Calculated properties

reaction [ZnCl$_2$(H$_2$O)$_2$](aq) ⇌ [ZnCl$_2$(OH)(H$_2$O)]⁻(aq) + H⁺(aq) by r2SCAN-D4/SMD//B3LYP-D4 with no outer waters and a literature proton hydration energy (remark: the same calculation in ωB97M-V/SMD missed its lab check; the method's mean absolute error on like measurements is 4.0 log units) → acid dissociation constant (pKa) at 25 °C 8.5
bare RuAl(110), surface Ru atom (bonded to 6 Al and 4 Ru, and to Cl and Al of the adsorbate; 0.1 Å above the adsorbate-free surface's top heavy atom) beside intact adsorbed AlMe2Cl, coverage 1.00 per nm² by r2SCAN+rVV10 (remark: at best metastable, as a reacted form is lower) → Ru-Al bond length (min) 2.56 angstrom, distance from Ru to its farthest bonded Al neighbor 2.66 angstrom, shortest Ru–Ru bond 2.91 angstrom, longest Ru–Ru bond length 3.09 angstrom, Ru–Cl bond length to the adsorbate 2.56 angstrom, Ru–Al bond length to the adsorbate 2.69 angstrom
uncharged 180° domain wall in an SnS-type monolayer of SnS, at +4% strain along the armchair axis with the other axis held, started on a row with an upper metal, two walls per 10 cells by r2SCAN+rVV10 (remark: not checked against measurements; the wall may be at a saddle, and functionals differ widely) → domain-wall energy per unit length (negative when stripes are favoured) 83.85 meV/Å, wall width (from the steepest gradient between rows) 5.1 Å, polar displacement ratio u$_{max}$/u$_0$ (peak between walls over uniform layer) 1.01
reaction Ru(CH3CH)Cp(CO)2* → RuCp(CO)2* + CH3CH* on Ru(10-11) by harmonic transition-state theory on optB88-vdW//rev-vdW-DF2 (remark: the same calculation in rev-vdW-DF2 missed its lab check on barriers; the barrier may be far too high, as the path may not begin at the reactant's lowest pose) → log10(k$_f$/s⁻¹) at 200 °C 6.4, log10(k$_f$/s⁻¹) at 300 °C 7.6, log10(k$_f$/s⁻¹) at 400 °C 8.5, log10 of the reverse rate coefficient in s⁻¹ per surface site at 300 °C, for unit coverages of the reacting species 3.7
fluorite calcium fluoride, point defect H$_{\mathrm{i}}$ by r2SCAN → minimum H–F interatomic distance in charge state +1 1.12 angstrom
(0001) face of graphite, one impact of a neutral 5 eV Ar atom, angle to normal: 45°, impact parameters: 1.26 Å and 0.43 Å (two top-layer C atoms), slab temperature: 0 K, depth origin: topmost host atom, positive downward by r2SCAN molecular dynamics (remark: the total energy wasn't well conserved; one trajectory, not a mean) → kinetic energy of the impinging particle at a simulation time of 98.8 fs 2.62 eV, kinetic energy of the impinging particle at a simulation time of 117 fs 2.70 eV, kinetic energy of the impinging particle at a simulation time of 135.2 fs 2.72 eV, kinetic energy of the impinging particle at a simulation time of 153.3 fs 2.72 eV
B3-type ZnO with Ca at 25% cation-site occupancy, zero stress, one Zn$_{36}$Ca$_{12}$O$_{48}$ special quasirandom structure (SQS) by PBEsol (remark: the same calculation in HSE06 missed its lab check) → calculated bandgap (counting any defect levels) 1.4 eV
amorphous SiO$_2$ with a surface OH density of 4.1 nm⁻², band of the symmetric C-H stretch of CH2 bonded to C and Si (one mode per cell) at the reacting site after the step O-H* + Si(nPr)(OMe)3 → O-Si(nPr)(OMe)2* + MeOH, cell covering 1.5 square nanometres by PBEsol (remark: such values missed their lab check in r2SCAN+rVV10; one small patch, and a learned potential made the glass; the product may have lower forms) → ω$_{harm}$ 2925 1/cm
AlMeCl2 adsorbed on bare cubic TaN(100), distorted, adsorbed without dissociation, 0.65/nm² by r2SCAN+rVV10 (remark: the thin slab distorts; the surface is metastable, as it has a lower form) → closest bonding distance of adsorbate Cl to surface Ta 2.63 angstrom, closest bonding distance of adsorbate Al to surface N 1.85 angstrom, largest change in Al-Cl bond length on adsorption 0.150 angstrom, largest change in Al-C bond length on adsorption 0.009 angstrom, largest change in C-H bond length on adsorption 0.004 angstrom
hydroxylated monoclinic HfO2(-111), with 2.3 terminal OH and 2.3 bridging OH per nm², band of the bend of OH bonded to two Hf (the 3rd highest in wavenumber of 4 such; one mode per cell) at the reacting site after the step O-H* + SiMe3(NMe2) → O-SiMe3* + HNMe2, 1.3 nm² cell by r2SCAN+rVV10 (remark: not checked against measurements; the product may have lower forms) → IR intensity per cell with the field normal to the surface 2.2 km/mol
CHC adsorbed on the Al-terminated Al$_3$Ta(110) surface by rev-vdW-DF2 (remark: this method missed its lab check) → formation energy referenced to gas-phase CH$_4$ and H$_2$ 3.26 eV
rutile TiO$_2$ supercell (8 formula units) containing 1 oxygen vacancy and 1 Mg substituting for Ti, MoO$_2$-clamped (101) epitaxial film, most stable arrangement identified, space group P1, ideal rutile axis convention, fixed-strain monodomain values at 0 K by PBEsol (remark: the same calculation in r2SCAN+rVV10 missed its lab check; for one orientation of the dopants; the cell is polar, so this may be a frozen ferroelectric's response; undoped rutile TiO2 comes out much too soft) → smallest principal static dielectric constant ε$_s$,min 62.1, intermediate principal component of the diagonalized static dielectric tensor 78.8, largest eigenvalue of the static dielectric tensor 206
LiRuGa2 [Fm-3m], r2SCAN structure by PBEsol → ρ₀ × λ, isotropic constant electron mean free path 8.66 ×10⁻¹⁶ Ω m²
monoclinic zirconia [P2$_1$/c], point defect O$_{\mathrm{i}}$, charge -1, spin 1/2, about C1 symmetry, nucleus: Zr with 8 O at 2.07 to 2.36 Å, 2.21 Å from the atom with the most spin by DD-PBE0 on HSE06 geometries (remark: this charge is never the stable one; the isotropic part is numerically unsure by about 3 MHz; the isotropic part lacks core polarization) → isotropic hyperfine parameter a for zirconium-91 12.3 MHz
MoHCp(CO)3/H$_2$ thermal ALD process for Mo on Mo(110), doses: 10 Pa for 2 s then 100 Pa for 10 s, with 5 s purges by a mean-field microkinetic model on RPBE//rev-vdW-DF2 (worse than guessing on published processes) (remark: this model missed its lab check; the model has no sink for the precursor's carbon, so any that stays limits growth; no growth of Mo, with solid C favoured; that may be false, as this functional puts deposition too far uphill; not yet steady) → net Mo GPC at 100 °C 0.070 atoms/nm²
Ba-substituted perovskite SrTiO$_3$ (1 Ba on Sr sites per 4 formula units), (001) film at 0% biaxial strain, space group Pm, pseudocubic axes a ≤ b, single domain at 0 K and fixed strain by LDA (remark: the same calculation in r2SCAN+rVV10 missed its lab check; a very soft mode makes the permittivity uncertain normal to the film; functionals disagree over twofold along one direction; for one orientation of the dopants; the cell is polar, so this may be a frozen ferroelectric's response; its symmetry isn't settled; omits the quantum motion that keeps real SrTiO3 non-polar) → mean zero-frequency dielectric permittivity ε(0) 452, out-of-plane static κ 560, a-axis static dielectric constant 397, static permittivity ε$_b$ 397, static dielectric constant along c 560
amorphous-phase InGaZnO$_4$, O atom (bonded to 1 In, 1 Ga and 1 Zn; 2.84 Å from the defect) at an O vacancy holding one H (charge -1; as H on metal; the missing O was bonded to 2 In, 1 Ga and 1 Zn; nearest metals In at 1.6 Å, In at 2.0 Å, Zn at 2.2 Å, Ga at 3.3 Å and Ga at 3.4 Å) by r2SCAN (remark: such values missed their lab check; a learned potential made the glass; metals trap two of the electrons, and in HSE06 such forms are almost never as stable as charge +1) → ¹⁷O quadrupole coupling C_Q (eQV_zz/h) 4.06 MHz, quadrupole asymmetry parameter η 0.28
Cu (copper) [Fm$\bar{3}$m], substitutional Al-Si pair (both on Cu sites), supercell with 108 lattice sites by r2SCAN → Al–Si separation in the most stable configuration found 4.40 angstrom
isolated neutral N–Mg atom pair, lowest-lying state found, rV(r)/(Z_1Z_2) in atomic units by scalar-relativistic r2SCAN (remark: not checked against measurements) → interatomic screening function at 0.7 Å separation 0.0473, interatomic screening function at 0.8 Å separation 0.0347, interatomic screening function at 0.9 Å separation 0.0262, interatomic screening function at 1 Å separation 0.0199, interatomic screening function at 1.1 Å separation 0.0148, interatomic screening function at 1.2 Å separation 0.0105
H-passivated Si(001)-(2×1) with a single C atom in the closest equivalent top-layer position that has no bond to the reaction site, reaction H* + H* → H2(g) (recombinative desorption) at the two atoms of one dimer (Si-H and Si-H), cell cross-section 2.36 nm² parallel to the surface by transition-state theory on rev-vdW-DF2//r2SCAN+rVV10 (remark: r2SCAN+rVV10 missed its lab check on barriers) → log10(k/s⁻¹) at 400 °C -4.8, log10(k/s⁻¹) at 600 °C -0.6, log10(k/s⁻¹) at 800 °C 2.0, log10(k/s⁻¹) at 1000 °C 3.8
TiSi$_2$ (titanium disilicide) [Fddd], free-standing (001) nanofilm (thickness 1.07 nm), a < b < c setting, 5 atomic layers thick, ordered N adlayer on the top surface at 5.1 atoms/nm², T = 300 K, transport along [1$\bar{1}$0] by r2SCAN (remark: not checked against measurements) → ballistic conductance per unit width at E − E$_F$ = -0.2 eV 5.63 G₀/nm, ballistic conductance per unit width at E − E$_F$ = -0.1 eV 4.67 G₀/nm, ballistic conductance per unit width at E − E$_F$ = +0.1 eV 5.43 G₀/nm, ballistic conductance per unit width at E − E$_F$ = +0.2 eV 5.81 G₀/nm
the gas-phase dissociative ionization e⁻ + SiMe(OMe) → Si(OMe) + CH3⁺ + 2 e⁻ by r2SCAN-D4//ωB97X-D3(BJ) (remark: not checked against measurements) → 0 K thermochemical threshold energy 13.07 eV
gaseous MoCl(PMe3)2⁻, anion of: chlorobis(trimethylphosphine)molybdenum by ωB97M-V//ωB97X-D3(BJ) → 2S+1 (ground state) 3
wurtzite gallium nitride [P6$_3$mc], point defect Ir$_{\mathrm{Ga}}$, defect charge +2, conc. 1E20 cm-3, w/o free-carrier scattering, directional avg. by PBEsol (partly with r2SCAN force constants) + T-matrix and Boltzmann transport (remark: the same calculation in r2SCAN missed its lab check on dopants that give free carriers; the defect's scattering is probably a little low; from a small supercell, whose images affect the defect strongly) → relative reduction in κ$_{ph}$ (300 K) 64 %, defect-induced thermal resistivity at 300 K 8.0 m K/kW
amorphous mixed oxide of indium, gallium and zinc in the atomic proportions 5:1:3, O atom (bonded to 4 In; 3.41 Å from the defect) at an O vacancy holding one H (charge +1; as H on metal; the missing O was bonded to 2 In, 1 Ga and 1 Zn; nearest metals In at 2.0 Å, In at 2.2 Å, Zn at 2.5 Å, Ga at 2.8 Å and Zn at 3.6 Å) by r2SCAN (remark: not checked against measurements; a learned potential made the glass; the structure isn't a minimum in HSE06; without the cell's charged background, about 0.2 eV higher per unit of positive charge; with the core hole its sign may differ) → initial-state chemical shift of the O 1s binding energy from its mean in the defect-free film 0.30 eV, O 1s binding energy shift without final-state effects, relative to the same atom in the absence of the defect 0.04 eV
ordered Hf$_{0.5}$Zr$_{0.5}$O$_2$ [Pc], nearest-neighbor V$_{\mathrm{Zr}}$–F$_{\mathrm{O}}$ pair, ordered alloy, ground-state structure in each charge state by HSE06 (remark: not checked against measurements) → relaxation volume of the defect with charge -3, electron chemical potential at the VBM 7.3 Å³, relaxation volume at charge -3, Fermi level at the bottom of the conduction band 2.0 Å³, slope of defect formation energy vs. (001) biaxial tensile strain, charge state -3, Fermi level at VBM -68 meV/%, rate of change of formation energy with axial tensile strain, stress applied along [100] only, charge -3, electron chemical potential at the valence band maximum 33 meV/%
LaRu2As2 [I4/mmm], r2SCAN structure by r2SCAN with spin–orbit coupling → ρλ along the a axis at constant λ 21.9 ×10⁻¹⁶ Ω m², ρλ along the c axis at constant λ 9.25 ×10⁻¹⁶ Ω m², ρλ product (constant mean free path, from the direction-averaged conductivity) 15.0 ×10⁻¹⁶ Ω m²
(10$\bar{1}$4) facet of NiCl$_2$, reaction Ni(py)* + 2 Cl* → Ni vacancy + NiCl2(py)(g) (py = pyridine) at a top Ni atom (originally bonded to 5 Cl), simulation cell with a 1.44 nm² cross-section parallel to the surface by ωB97M-V//r2SCAN+rVV10 (remark: not checked against measurements) → E$_{des}$(etch product) 3.43 eV
gas-phase dissociative ionization e⁻ + HfCl3(Me-amd) → HfCl3⁺ + Me-amd + 2 e⁻, Me-amd: N,N'-dimethylacetamidinato by r2SCAN-D4//ωB97X-D3(BJ) (remark: not checked against measurements) → 0 K thermochemical threshold energy 12.72 eV
gaseous ZrF4(OH2), name: aquatetrafluorozirconium by ωB97M-V//ωB97X-D3(BJ) → F 2p component of the MO emptied upon vertical ionization 59 %, O 2p component of the MO emptied upon vertical ionization 40 %, √⟨r²⟩ of the orbital emptied upon vertical ionization 2.0 angstrom
Ruddlesden-Popper-type Ba$_3$Sn$_2$O$_7$, at zero stress by HSE06 on r2SCAN+rVV10 geometries (remark: not checked against measurements) → energy relative to 2 perovskite BaSnO3 + 1 rock-salt BaO -476.0 meV per formula unit
Ge-substituted IrSi(011) (Si-terminated, one Si → Ge, site depth 1.5 Å), unit cell with b < a < c by RPBE on rescaled rev-vdW-DF2 geometries (remark: the same calculation in rev-vdW-DF2 missed its lab check on pure metals) → formation energy of substitutional Ge on the Si site (referenced to the elemental solids) 0.85 eV, energy of segregation from the corresponding site 4.5 Å deep to this site (negative if favorable) 0.00 eV